Simulation summary

formula; case; theory; remark; donor ionization energy (+1/0) [eV]; (0/-1) defect level below the bottom of the conduction band [eV]; (+1/0) defect level above the top of the valence band [eV]; acceptor ionization energy (0/-1) [eV]
one N atom replacing one O atom in a-InGaZnO4 at a reduced density of 5.53 g/cm³; O site with Ga–O = 1.90 Å and In–O = 2.25, 2.25, 2.32 Å before defect formation; hybrid DFT (HSE06); "a learned potential made the glass; not checked against measurements, and a related check on crystals missed; a single hole may be bound too weakly; one site in one model"; 0.65; 0.89; 1.88; 1.65